DFT results

amorphous In₂O₃, In atom (bonded to 6 O at 2.11 to 2.56 Å), undefected host, quenched structure no. 1 by LAK on r²SCAN geometries (remark: such values missed their lab check, which had only other elements; a learned potential made the glass) -> quadrupole coupling C_Q of ¹¹⁵In -210 MHz
amorphous InGaZnO4 of low density (5.24 g/cm³), In atom (bonded to 5 O; 3.99 Å from the defect) at interstitial H (charge -1; as a hydroxyl; nearest metals Zn at 2.7 Å, In at 2.8 Å, Ga at 2.8 Å, In at 3.0 Å and Zn at 3.1 Å) by LAK on r²SCAN geometries (remark: such values missed their lab check, which had only other elements; a learned potential made the glass; metals trap two of the electrons, and in HSE06 such forms are almost never as stable as charge +1; includes a lasting rearrangement of the glass; the sign means little, as η is near 1) -> quadrupole coupling C_Q of ¹¹⁵In -184 MHz
a-InGaO (In:Ga = 3:1), In atom (bonded to 6 O at 2.10 to 2.42 Å), undefected host, quenched structure no. 3 by r²SCAN with semicore states (remark: such values missed their lab check, which had only other elements; a learned potential made the glass) -> quadrupole coupling C_Q of ¹¹⁵In 211 MHz
amorphous In-Ga-Zn oxide (In:Ga:Zn = 3:1:2), In atom (bonded to 6 O at 2.06 to 2.42 Å), defect-free, quenched sample 1 by HSE06 on r²SCAN geometries (remark: such values missed their lab check, which had only other elements; a learned potential made the glass) -> quadrupole coupling C_Q of ¹¹⁵In -240 MHz
amorphous In-Ga-Zn oxide (In:Ga:Zn = 2:3:1), In atom (bonded to 5 O at 2.05 to 2.28 Å), defect-free, quenched sample 2 by r²SCAN with semicore states (remark: such values missed their lab check, which had only other elements; a learned potential made the glass) -> quadrupole coupling C_Q of ¹¹⁵In -227 MHz
amorphous In-Ga oxide (In:Ga = 2:1), In atom (bonded to 5 O; 3.98 Å from the defect) at an O vacancy holding two H (charge 0; as two H on metals; the missing O was bonded to 4 In; nearest metals In at 2.1 Å, In at 2.2 Å, In at 2.6 Å, In at 2.6 Å and In at 3.5 Å) by DFT-r2SCAN (remark: such values missed their lab check, which had only other elements; a learned potential made the glass) -> quadrupole coupling C_Q of ¹¹⁵In 277 MHz, field-gradient asymmetry η 0.43
a-InGaZnO (In:Ga:Zn = 3:1:1), In atom (bonded to 5 O at 2.09 to 2.28 Å), undefected host, quenched structure no. 3 by HSE06 on r²SCAN geometries (remark: such values missed their lab check, which had only other elements; a learned potential made the glass) -> quadrupole coupling C_Q of ¹¹⁵In -145 MHz
a-InGaZnO (In:Ga:Zn = 1:1:2), In atom (bonded to 4 O and 1 H; to 5 O without the defect; 1.90 Å from the defect) at an O vacancy holding one H (charge +1; as H on metal; the missing O was bonded to 2 In and 2 Zn; nearest metals Zn at 1.9 Å, In at 2.1 Å, In at 2.5 Å, Zn at 3.0 Å and Ga at 3.4 Å) by DFT-r2SCAN (remark: such values missed their lab check, which had only other elements; a learned potential made the glass) -> quadrupole coupling C_Q of ¹¹⁵In 152 MHz, field-gradient asymmetry η 0.73